First-principles data

[DFT-r2SCAN] LaPdAl4 (Cmcm) (remark: metallic, and in good metals electrons carry most of the heat): Pugh ratio (K/G) = 1.55, longitudinal acoustic velocity = 5.66 km s⁻¹, transverse acoustic velocity = 3.33 km s⁻¹, average elastic wave velocity vm = 3.69 km s⁻¹, θD = 408 K, minimum lattice thermal conductivity = 0.95 W/mK
[r²SCAN+rVV10] Te4O9 (R-3): Pugh ratio (K/G) = 1.77, longitudinal acoustic velocity = 3.94 km s⁻¹, transverse acoustic velocity = 2.23 km s⁻¹, average elastic wave velocity vm = 2.48 km s⁻¹, θD = 307 K, minimum lattice thermal conductivity = 0.81 W/mK
[DFT-r2SCAN] Ru2RhPt (P4mm) (remark: metallic, and in good metals electrons carry most of the heat): Pugh ratio (K/G) = 1.78, longitudinal acoustic velocity = 5.99 km s⁻¹, transverse acoustic velocity = 3.39 km s⁻¹, average elastic wave velocity vm = 3.77 km s⁻¹, θD = 466 K, minimum lattice thermal conductivity = 1.2 W/mK
[r²SCAN+rVV10] Ba2AgZn3Sb4 (P-4m2) (remark: metallic, and in good metals electrons carry most of the heat): Pugh ratio (K/G) = 2.71, longitudinal acoustic velocity = 3.47 km s⁻¹, transverse acoustic velocity = 1.72 km s⁻¹, average elastic wave velocity vm = 1.93 km s⁻¹, θD = 194 K, minimum lattice thermal conductivity = 0.44 W/mK
[DFT-r2SCAN] YHfPd6 (P4/mmm) (remark: metallic, and in good metals electrons carry most of the heat): Pugh ratio (K/G) = 2.13, longitudinal acoustic velocity = 4.80 km s⁻¹, transverse acoustic velocity = 2.58 km s⁻¹, average elastic wave velocity vm = 2.88 km s⁻¹, θD = 337 K, minimum lattice thermal conductivity = 0.86 W/mK
[DFT-r2SCAN] Ca3Si8P14 (P21/c): Pugh ratio (K/G) = 1.42, longitudinal acoustic velocity = 6.50 km s⁻¹, transverse acoustic velocity = 3.92 km s⁻¹, average elastic wave velocity vm = 4.33 km s⁻¹, θD = 470 K, minimum lattice thermal conductivity = 1.1 W/mK
[DFT-r2SCAN] Zr8Rh3Cu (P4/mmm) (remark: metallic, and in good metals electrons carry most of the heat): Pugh ratio (K/G) = 2.56, longitudinal acoustic velocity = 5.06 km s⁻¹, transverse acoustic velocity = 2.56 km s⁻¹, average elastic wave velocity vm = 2.87 km s⁻¹, θD = 319 K, minimum lattice thermal conductivity = 0.79 W/mK
[DFT-r2SCAN] Ir2GeSi (P21/c) (remark: metallic, and in good metals electrons carry most of the heat): Pugh ratio (K/G) = 2.47, longitudinal acoustic velocity = 4.86 km s⁻¹, transverse acoustic velocity = 2.49 km s⁻¹, average elastic wave velocity vm = 2.79 km s⁻¹, θD = 338 K, minimum lattice thermal conductivity = 0.91 W/mK
[DFT-r2SCAN] Sc9GaAl2 (P4/mmm) (remark: metallic, and in good metals electrons carry most of the heat): Pugh ratio (K/G) = 1.45, longitudinal acoustic velocity = 6.10 km s⁻¹, transverse acoustic velocity = 3.66 km s⁻¹, average elastic wave velocity vm = 4.05 km s⁻¹, θD = 432 K, minimum lattice thermal conductivity = 0.96 W/mK
[DFT-r2SCAN] EuPdH3 (Pm-3m) (remark: metallic, and in good metals electrons carry most of the heat): Pugh ratio (K/G) = 2.36, longitudinal acoustic velocity = 4.33 km s⁻¹, transverse acoustic velocity = 2.25 km s⁻¹, average elastic wave velocity vm = 2.52 km s⁻¹, θD = 339 K, minimum lattice thermal conductivity = 1.0 W/mK
[DFT-r2SCAN] Ag4SF (P-1): Pugh ratio (K/G) = 5.17, longitudinal acoustic velocity = 3.29 km s⁻¹, transverse acoustic velocity = 1.29 km s⁻¹, average elastic wave velocity vm = 1.46 km s⁻¹, θD = 170 K, minimum lattice thermal conductivity = 0.49 W/mK
[DFT-r2SCAN] ScCu5Al2 (P4/mmm) (remark: metallic, and in good metals electrons carry most of the heat): Pugh ratio (K/G) = 2.23, longitudinal acoustic velocity = 5.63 km s⁻¹, transverse acoustic velocity = 2.98 km s⁻¹, average elastic wave velocity vm = 3.33 km s⁻¹, θD = 417 K, minimum lattice thermal conductivity = 1.1 W/mK